Calculated properties

Q: What does HSE06 on r2SCAN geometries give for an O atom (bonded to 3 In; 2.66 Å from the defect) at interstitial H (charge +1; as a hydroxyl; nearest metals In at 2.6 Å, In at 2.7 Å, In at 2.7 Å, Zn at 2.7 Å and Zn at 3.6 Å) in a-InGaZnO4 at a low density of 5.24 g/cm³ (remark: such values missed their lab check; a learned potential made the glass)?
A: The quadrupole coupling C_Q of ¹⁷O is -5.25 MHz.